| compound | space group | functional | result |
|---|---|---|---|
| ScPt2Si | No. 62 | r2SCAN | energy of formation -1.20 eV per atom |
| KMgVO4 | No. 173 | r2SCAN | volume 16.7 Å³ per atom |
| BiTe2O5Br | No. 123 | HSE06 | calculated least direct gap 1.90 eV |
| TlAlTe2 | No. 140 | HSE06 | calculated band gap 1.08 eV |